DFT results

At the DFT (r2SCAN) level, ScCo3GeC (space group P6/mmm) shows an interband ε2 (3 eV) of 13 and an interband ε2 (5 eV) of 11. At the DFT (r2SCAN) level, In1 Nb3 (space group Pm3̄n) shows a permittivity at 633 nm (ε1) of -6.0 and a permittivity at 633 nm (ε2) of 27. At the HSE06 + spin-orbit coupling level, Cu2 Hg1 S3 Sn1 Te1 (space group Cm) shows a mean electron effective mass of 0.11 electron masses. At the r2SCAN+rVV10 level, C₂₆H₂₈O₄ (space group P1̄) shows a formation energy of -0.1 eV per atom. According to hybrid DFT (HSE06), orthorhombic EuF₃ has a calculated band gap of 5.0 eV. According to hybrid DFT (HSE06), Np1 O6 Rb2 (space group Immm) has a calculated least direct gap of 2.59 eV and a calculated band gap with spin-orbit coupling of 2.44 eV. According to DFT (r2SCAN), Al4 Cu2 Mg8 Si7 (space group Pm) has a states at the Fermi level per eV per atom of its element (Cu 3d) of 0.072, a states at the Fermi level per eV per atom of its element (Al 3p) of 0.15 and a states at the Fermi level per eV per atom of its element (Si 3p) of 0.33. At the DFT (r2SCAN) level, Na2 O3 Te1 (space group P2₁/c) shows a gap slope with pressure of -51.8 meV/GPa, a calculated gap slope with log volume of 2.05 eV, a calculated least direct gap slope with log volume of 1.96 eV and a hydrostatic bulk modulus of 39.6 GPa. According to r2SCAN+rVV10, C₈H₁₆Br₄S₄Sn (space group Cmcm) has a mean Bader charge (Sn) of 1.72 e, a mean Bader charge (C) of -0.09 e, a mean Bader charge (H) of 0.07 e, a mean Bader charge (S) of 0.00 e and a mean Bader charge (Br) of -0.52 e. At the DFT (r2SCAN) level, Ru4 Ta1 Y3 (space group P4/mmm) shows a reflectance (450 nm) of 44 %, a reflectance (550 nm) of 45 %, a reflectance (633 nm) of 50 % and a reflectance (650 nm) of 52 %. According to r2SCAN+rVV10, Ir1 Pd5 Te12 (space group C2/m) has an electrons per atom (filled shells, Pd 4d) of 9.1, a band centre from the Fermi level (filled shells, Pd 4d) of -3.96 eV, an electrons per atom (filled shells, Ir 5d) of 8.1, a band centre from the Fermi level (filled shells, Ir 5d) of -2.93 eV, an electrons per atom (filled shells, Te 5s) of 1.9 and a band centre from the Fermi level (filled shells, Te 5s) of -11.63 eV. According to r2SCAN+rVV10, Ce1 Te2 Tl1 (space group R3̄m) has an energy above hull of 0.0 meV/atom, a cohesive energy of 4.17 eV/atom, a density of 6.79 g/cm³ and a formation energy with spin-orbit coupling of -1.204 eV/atom.